Computed values

Mg7In2Ga2 (space group C2/m, No. 12) / GGA-PBEsol / min. optical phonon freq. at Γ (imag. as negative) 24.11 cm⁻¹
CaZnO2 (space group Pnma, No. 62) / MACE-MPA-0 (machine-learned potential) / min. optical phonon freq. at Γ (imag. as negative) 46.40 cm⁻¹
TaW6 (space group I4/mmm) / EAM (force field) / min. optical phonon freq. at Γ (imag. as negative) 79.85 cm⁻¹
Ti13Ni2 (space group P-1) / EAM (force field) / min. optical phonon freq. at Γ (imag. as negative) 74.97 cm⁻¹